Simulation summary

Rh6ScZr (space group P4/mmm) by r2SCAN+SOC -> ΔE_f -0.69 eV atom⁻¹
GaInN4Sc2 (space group P3m1), under uniaxial strain of +1.6% in the [0001] direction, other dimensions fixed by GW (G0W0@r2SCAN) -> calculated E_gap 2.38 eV
AuC2N3 (space group Cmcm) by LDA -> calculated minimum direct energy gap 2.494 eV
F4LiMgTl (space group I4mm) by SevenNet-l3i5 (machine-learned potential) -> ΔE_f -2.78 eV atom⁻¹
CaThF6 (space group Fm-3m) by HSE06 (remark: without LO-TO splitting) -> ω_max(Γ) 571 cm⁻¹
Au3InSc4 (space group R-3m) by HSE06 -> mean atomic volume 20.2 Å³/atom
Al4Sc3Si4Y (space group Cm) by r²SCAN -> near-Fermi-level density of states (DOS, window half-width ≈ 0.4 eV) 0.307 states/eV per atom
SSe2Sr3 (space group Immm) by TM -> ΔE_f -2.19 eV atom⁻¹
Bi2LaY (space group C2/m) by HISS -> calculated E_gap 0.00 eV
MoTa3W4 (space group P4/mmm) by vdW-DF3-opt1 -> ΔE_f -0.11 eV atom⁻¹
HfSn4S6Se4 (space group P3m1) by rVV10 -> ΔE_f -0.61 eV atom⁻¹
CeFeGe3 (space group I4mm), +2% uniaxial strain along [001], other dimensions held by HSE06 -> near-Fermi-level density of states (DOS, window half-width ≈ 0.2 eV) 0.397 states/eV per atom, ΔE vs. the undeformed cell 4.273 meV per atom, uniaxial stress (tension positive) 3.765 GPa
MgHfF6 (space group C2/m) by AK13 (remark: doubtful) -> hole effective mass m_h* harmonically averaged over directions 4.108 m₀
ordered Rb2S0.5Se0.5 (space group P4/mmm) by PBEsol -> ε_s 6.3
Ba2SeTe (space group R-3m) by PBEsol on HSE06 bands with spin–orbit coupling -> direction-averaged μ_e at 300 K 44.31 cm2/V·s, in-plane (basal) electron mobility at 300 K 44.52 cm2/V·s, electron mobility μ_e in the c direction at 300 K 43.90 cm2/V·s
As2B2GaN (space group P3m1) by AM05 (remark: doubtful: the gap is so narrow that the bands may be crossed or inverted) -> calculated E_gap 0.06 eV